TaAg3Po4 [P-43m, cubic] by r2SCAN+rVV10 -> net spin moment 0.0 μB per atom
Li2SrGeS4 [I-42m, tetragonal] by an optimally tuned hybrid (PBE-based, with a spin-orbit correction) -> min. direct gap minus E_g (optimally tuned hybrid DFT) 0.00 eV
Ba2Sc8Mg6Zr8PdC11 [R-3m] by r²SCAN -> mean atomic volume 19 Å³/atom
Ga2SiSe [Pna2_1, orthorhombic] by HSE -> net spin moment 0.0 μB per atom
Ru2Al2Si [I4mm, tetragonal] by r²SCAN -> net spin moment 0.0 μB per atom
CrMn5RhIr5Pd [P4/mmm, tetragonal] by r²SCAN -> mean atomic volume 14 Å³/atom
Y5SiTe4 [C2/m, monoclinic] by r2SCAN+rVV10 -> net spin moment 0.0 μB per atom
SbTe3 [P-3m1, trigonal] by r2SCAN+rVV10 -> crystal density 6.55 g/cm3, decomposition energy (negative if stable) 66 meV atom⁻¹, cohesive energy of the solid 2.59 eV/atom, N(E_F) 0.62 per eV per atom
YbNi4Si [Cmmm] by GGA-PBEsol -> compression modulus 163 GPa
BaLa2Te4 [I-42d, tetragonal], V_{Te} by r2SCAN+rVV10, against HSE06's band edges -> deepest defect level measured from the nearest band edge 0.53 eV
Sr2La2Bi3 [R-3m] by r2SCAN+rVV10 -> shear modulus 16 GPa, tensile modulus 38 GPa
AgZn6Al17O32 [P-42m, tetragonal] by r²SCAN -> crystal density 4.58 g/cm3, decomposition energy (negative if stable) 30 meV atom⁻¹, cohesive energy of the solid 5.81 eV/atom